{"compound": "orthorhombic dichromium pentoxide", "space_group": "Pmmn", "method": "r2SCAN+U+rVV10", "energy above hull [meV/atom]": 111, "density [g/cm³]": 3.46}